Within rVV10, Sb substituting for Ta in Hf3TaSe7Te [P3m1] (1 in 4) is found to have an a-axis lattice constant of 3.803 Å, a unit-cell parameter c of 25.06 Å, an average distance from the impurity site to the 6 nearest atoms of 2.811 Å and a ΔV/V (per-atom volumes) of 2.092 %.
Lead at the indium position in InGaPAs [Pmm2, #25] (-1% (001) epitaxial strain ({001} in tetragonal indexing), dopant fraction 1/8) was studied in DFT-PBE, where its a-axis lattice constant equals 4.070 Å, its unit cell dimension b equals 4.097 Å, its unit-cell parameter c equals 6.008 Å, its average distance from the impurity site to the 4 nearest atoms equals 2.732 Å and its ΔV/V (per-atom volumes) equals 1.190 %.
Silver at the platinum position in Ti-V-Pt compound Ti2VPt [Fm-3m, #225] (1 out of 8) was studied in DFT-PBEsol, where its a-axis lattice constant equals 6.177 Å, its average distance from the impurity site to the 8 nearest atoms equals 2.719 Å and its ΔV/V (per-atom volumes) equals 0.665 %.
Within DFT-r2SCAN, calcium at the scandium position in Sc2InN3 (scandium indium nitride) [I4/mmm, #139] (1 out of 10) is found to have an a-axis lattice constant of 3.239 Å, a unit-cell parameter c of 13.84 Å, an average distance from the impurity site to the 6 nearest atoms of 2.397 Å and a ΔV/V (per-atom volumes) of 1.645 %.
Sulfur at the bromine position in H2Cd2O2BrCl [P3m1, #156] (1 out of 4) was studied in DFT-PBEsol, where its a-axis lattice constant equals 3.658 Å, its unit-cell parameter c equals 10.55 Å, its average distance from the impurity site to the 6 nearest atoms equals 2.731 Å and its ΔV/V (per-atom volumes) equals -0.669 %.
Within DFT-PBEsol, arsenic at the selenium position in PbCdSeTe [R3m, #160] (1 out of 7) is found to have an a-axis lattice constant of 4.264 Å, a unit-cell parameter c of 20.73 Å, an average distance from the impurity site to the 6 nearest atoms of 2.883 Å and a ΔV/V (per-atom volumes) of -0.787 %.
Indium at the zinc position in Ti-Pd-Zn compound TiPdZn2 [P4/mmm, #123] (x_In = 25%) was studied in DFT-PBEsol, where its a-axis lattice constant equals 2.912 Å, its unit-cell parameter c equals 7.202 Å, its average distance from the impurity site to the 13 nearest atoms equals 2.883 Å and its ΔV/V (per-atom volumes) equals 6.103 %.
Within PBE+D3(BJ), VPt3Se8 (vanadium platinum selenide) [P-3m1, #164] is found to have an a-axis lattice constant of 7.419 Å, a unit-cell parameter c of 5.036 Å, a ρ of 8.770 g/cm³, a mean nearest-neighbour distance of 2.515 Å and an average layer-to-layer distance of 5.036 Å.